crystal  symmetry  method  mean density of states in a window of roughly ±0.4 eV centred on EF [states/eV per atom]
orthorhombic Sr₃Bi₂O  Cmcm  DFT-r2SCAN  0.178